DFT results

* reaction MoO2(acac)2* → MoO2(acac)* + acac* on Mo(321), acac: acetylacetonate: r²SCAN+rVV10//rev-vdW-DF2 (remark: the same calculation in rev-vdW-DF2 missed its lab check; the barrier may be far too high, as the path may not begin at the reactant's lowest pose; no saddle, as the path falls straight to the products) energy barrier of the proposed pathway from the adsorbed reactant 0.55 eV, Ea,app along the proposed path (gas-phase reactant as reference) -7.46 eV
* wurtzite AlN [P6_3mc], Ti-Hf pair (Ti_Al–Hf_Al), charge 0, spin 1, about C1 symmetry, nucleus: Al with 4 N at 1.85 to 1.90 Å, 3.15 Å from the atom with the most spin: r²SCAN on HSE06 geometries (remark: the isotropic part lacks core polarization) isotropic hyperfine parameter a for ²⁷Al 22.3 MHz, ²⁷Al dipolar hyperfine coupling b (A∥ = a_iso + 2b) 1.23 MHz
* amorphous In-Ga oxide (In:Ga = 1:2), O atom (bonded to 2 In and 1 Ga; 2.61 Å from the defect) at an O vacancy with one H 4.3 Å away (charge +1; as H on metal; the missing O was bonded to 1 In and 2 Ga; the metals nearest to the vacant site are Ga at 1.9 Å, In at 2.0 Å, Ga at 2.3 Å, In at 2.9 Å and Ga at 3.5 Å): r²SCAN (remark: not checked against measurements; a learned potential made the glass; without the cell's charged background, about 0.2 eV higher per unit of positive charge; with the core hole its sign may differ) ΔEB(O 1s, initial state) with respect to the pristine-film O average -0.12 eV, initial-state contribution to the O 1s binding energy shift, referenced to the same atom with no defect present 0.03 eV
* hydroxylated monoclinic ZrO2(001), with 7.5 bridging OH per nm², N atom (in C6H18N3Zr; bonded to 2 C and Zr; one of 2 alike) of the adsorbed product of the step O-H* + Zr(NMe2)4 → O-Zr(NMe2)3* + HNMe2, coverage 0.93 per nm²: r²SCAN on r²SCAN+rVV10 geometries (remark: the product may have lower forms) Bader atomic charge q(N) in the electronic ground state -1.29 e, q_Bader(N) with the core hole (hole charge included) -1.21 e, Bader electrons gained by the adsorbate upon core-hole creation (overestimates the charge transfer) 0.17
* insertion SiH(CH3)3(g) + GeH2(g) → CH3Si(CH3)2GeH3(g): ωB97M-V//ωB97X-D3(BJ) enthalpy of reaction at 298 K -165.7 kJ mol⁻¹, molar Gibbs energy change on reaction at 100 °C and a pressure of 1 bar -109.6 kJ mol⁻¹, molar Gibbs energy change on reaction at 200 °C and a pressure of 1 bar -94.3 kJ mol⁻¹, molar Gibbs energy change on reaction at 300 °C and a pressure of 1 bar -79.1 kJ mol⁻¹, molar Gibbs energy change on reaction at 400 °C and a pressure of 1 bar -64.0 kJ mol⁻¹
* silanol-terminated SiO2(101) in the α-cristobalite structure, αOH = 4.9 OH/nm² (single silanols only), reaction O-H* + Cr(acac)3 → O-Cr(acac)2* + Hacac (first ligand exchange), in-plane supercell area 1.63 nm²: RPBE//r²SCAN+rVV10 (remark: not checked against measurements; a structure isn't fully relaxed) E_ads of the unreacted molecule (negative = bound) 0.22 eV, reaction energy from separated reactants to separated products 0.86 eV, ΔE_rxn from the separated reactants to the separated products, at the most favourable site found 0.69 eV, energy of reaction from isolated reactants to adsorbed products, before any product desorbs 0.87 eV
* cubic zinc blende GaN with P replacing 4.17% of the anions, relaxed lattice, Ga48P2N46 simulation cell: r²SCAN+rVV10 (remark: not checked against measurements) lattice constant a 4.528 Å
* amorphous mixed oxide of indium, gallium and zinc in the atomic proportions 5:1:6, O atom (bonded to 3 In and 1 Zn; 3.26 Å from the defect) at an O vacancy (charge 0; the missing O was bonded to 3 In and 1 Zn; nearest metals Zn at 1.6 Å, In at 2.1 Å, In at 2.3 Å, In at 2.8 Å and In at 2.9 Å): LAK on r²SCAN geometries (remark: such values missed their lab check; a learned potential made the glass) ¹⁷O QCC (C_Q) -1.72 MHz
* C [Fd-3m], cleavage fracture on (311) planes, bulk interplanar distance at the cut d = 0.80 Å: HSE06 on r²SCAN geometries (remark: not checked against measurements) Griffith work of fracture after relaxation in a 1×1 in-plane cell (both fracture surfaces together) 13.78 J/m^2
* free-standing HfO2 slab (parent phase: tetragonal P42/nmc, orientation: (112), cation layers: 8), indexed in a 3.6 × 3.6 × 5.2 Å basis, double-sided H2O adsorption, 4 per side per 36 Å² cell: one-shot HSE06 on r²SCAN+rVV10 orbitals and geometries (remark: not checked against measurements; the bare film is only metastable; it may have no barrier to the lower form; sensitive to the arrangement of H; only metastable) ionization potential change ΔI compared with the bare slab (bulk valence band top to vacuum level, both faces averaged) 0.00 eV
* m-phase HfO2(001) on an amorphous SiO2 layer, O atom (bonded to 2 Hf at 1.92 to 1.95 Å with an angle of 131°; 5.0 Å from the defect's centre; 0.2 Å into the monoclinic HfO2 from the interface) at interstitial H (charge -1; 1.5 Å into the amorphous SiO2 from the interface) in a stack: PBEsol ΔSCF on HSE06 geometries (remark: atoms' shifts narrowly missed their lab check; one small model of the interface; atoms move off their sites) O 1s XPS chemical shift from the mean line inside the monoclinic HfO2 layer of the defect-free stack -1.34 eV, O 1s initial-state BE shift relative to the average for atoms inside pristine monoclinic HfO2 -1.43 eV, final-state term of ΔEB(O 1s) relative to the mean EB inside defect-free monoclinic HfO2 0.09 eV
* clean Ge(111)-2×2 with adatoms, reaction B(CH3)3(g) → B(CH3)2* + CH3* (dissociative adsorption; B(CH3)2 goes to the Ge rest atom and CH3 to the Ge adatom) at an adatom and the nearest rest atom (bare Ge and bare Ge), 1.66 nm² cell: RPBE//r²SCAN+rVV10 (remark: r2SCAN+rVV10 missed its lab check on barriers) transition-state energy relative to the adsorbed state 1.21 eV, ETS − E(separated reactants) 1.61 eV, backward reaction barrier 1.32 eV, max(Ej − Ei) over all states i and later states j of the reaction path 1.61 eV
* rearranged form of fluorinated hexagonal La2O3(0001), with F, after replacing 1.7 O per nm² by 2 F each, reaction O(surface) + 2 HF(g) → 2 F(surface) + H2O(g), 1.20 nm² cell: RPBE//r²SCAN+rVV10 (remark: not checked against measurements) integral reaction energy at this coverage, averaged from zero coverage -1.45 eV, ΔEr averaged over the coverage interval starting at 0.8 nm⁻² and ending at this coverage -1.82 eV
* wurtzite GaN, H-Li pair (H_i–Li_Ga), energetically preferred configuration in each charge state: r²SCAN (remark: not checked against measurements) Ω_rel for q = -1 with EF at the valence-band maximum 3.6 Å³, relaxation volume (charge state -1, electron reservoir at the CBM) -2.2 Å³, biaxial strain coefficient of the formation energy ((001) plane, tensile strain positive) in charge state -1, Fermi energy at the valence-band maximum -37 meV/%, ∂E_form/∂ε for [100] uniaxial loading with free lateral relaxation, tensile strain positive, charge -1, Fermi energy at the VBM -13 meV/%
* zinc-blende ZnS [F-43m], vacancy-Al pair (V_Zn–Al_Zn), defect charge of -1: r²SCAN Bader charge of one S atom 4.0 Å from the defect center -1.17 e, ⟨q_Bader⟩ over 3 Zn atoms at 4.9 Å from the defect centre 0.93 e, Bader charge of one Zn atom 5.0 Å from the defect center 0.93 e, Bader charge of one Zn atom 5.6 Å from the defect center 0.93 e
* a-InGaO (In:Ga = 1:5), Ga atom (with a share of the trapped electrons; neighbours O at 1.88, 1.97 and 1.99 Å; nearest metal Ga at 2.63 Å; 1.53 Å from the defect) at an O vacancy (charge 0; the missing O was bonded to 3 Ga; nearest metals Ga at 1.5 Å, Ga at 1.7 Å, Ga at 1.9 Å, Ga at 3.6 Å and Ga at 3.6 Å): r²SCAN ΔSCF (remark: not checked against measurements; a learned potential made the glass) core-electron binding energy shift ΔCEBE of Ga 2p from the Ga mean in the defect-free film -0.37 eV
* amorphous mixed oxide of indium, gallium and zinc in the atomic proportions 4:1:1, O atom (neighbours Zn at 1.97 Å (which has 4 O), In at 2.10 Å (6 O), In at 2.11 Å (6 O), In at 2.39 Å (6 O)), lower-energy rearrangement of defect-free quenched sample 7, with a broadening of 1 eV, photon energies calibrated to the peak measured for ZnO: r²SCAN with a full core hole (remark: such values missed their lab check; a learned potential made the glass) O K-edge onset energy (σ = 0.25 Mb) 531.49 eV, normalized first moment of the O K-edge XAS spectrum over 528–548 eV 538.64 eV, O K-edge XAS peak position (1st of 2 peaks) 532.7 eV, hν at the 2nd of 2 O K-edge absorption maxima 539.9 eV
* reaction of BCl3 with CH3C(O)OH to form BCl2OC(CH3)(O) and HCl in the gas phase: PW6B95-D3(BJ)//ωB97X-D3(BJ) enthalpy of reaction at 298 K -16.3 kJ mol⁻¹
* Pt_Si–H complex near the Si(001)/Si3N4 interface, located in Si, interface 1 at a distance of 3.9 Å: r²SCAN (remark: one site in one model; not checked against measurements) defect passivation energy with chemical potentials set by H2 molecules (Fermi energy at Si midgap, negative if exothermic) 0.25 eV
* ScAl7N8 [Cm], vanadium (V, which isn't a vacancy) on Sc's site, an ordered alloy: HSE06 (remark: this method missed its lab check) most positive thermodynamically stable charge state 2 e, lowest value of q among the stable charge states -1 e
* bare Cu(111), Cl atom (in Cl3W; bonded to W; one of 3 alike) of the adsorbed product of the step WCl4* → WCl3* + Cl* (earlier: WCl5 dissociates at its bond to Cl), coverage 1.14 per nm²: RPBE ΔSCF on r²SCAN+rVV10 geometries (remark: not checked against measurements; the product may have lower forms) ΔBE(Cl 2p3/2) vs. Cl bonded to H in HCl(g) (adsorbate-free surface work function Φ added) -4.03 eV
* beta-Si3N4 [P6_3/m], Ag replacing Si (Ag_Si), charge -1, spin 1, about Cs symmetry, nucleus: Si with 4 N at 1.67 to 1.74 Å, 3.2 Å from the atom with the most spin: DD-PBE0 on HSE06 geometries Voronoi spin population of the atom 0.003 electrons
* beta-Ga2O3, Ni interstitial (Ni_i), charge state +2, 2 unpaired electrons: GGA-PBEsol Ni–O distance (6th nearest O atom) 2.25 Å, spring constant along the line from nickel to the 6th closest oxygen atom 0.0 eV/Å², dNN(Ni–Ga) 2.34 Å, bond-stretching force constant k between Ni and its nearest Ga neighbor 7.6 eV/Å², 2nd shortest Ni-Ga interatomic distance around Ni 2.49 Å, bond-stretching force constant between nickel and its 2nd closest gallium atom 4.7 eV/Å²
* Bi3SbTe6 [R-3m], Br on Te's site, an ordered alloy, on the 3a site with 6 Bi neighbours at a mean 3.26 Å, with the pure elements as reservoirs: r²SCAN+rVV10 with HSE06 band edges (remark: not checked against measurements) defect formation energy at mid-gap -0.61 eV, energetically most favorable charge state, Fermi level halfway between VBM and CBM 1 e